First-principles data

Q: What does r²SCAN+rVV10 (on a learned potential's structures, which DFT didn't relax again where its forces were small, with any size correction from that potential's own relaxations) give for rock-salt RbH (Fm-3m)?
A: The migration barrier for H by vacancies in all three directions is 0.38 eV.